With r²SCAN, we obtain for orthorhombic Sr₂AuIn₃ (space group Fmmm, no. 69) a calculated E_gap of 0.00 eV.
With r²SCAN, we obtain for orthorhombic NbMnB₃ (space group Cmcm, no. 63) a mean Nb Bader volume of 10.9 Å^3, a mean Mn Bader volume of 9.5 Å^3 and a mean B Bader volume of 8.2 Å^3.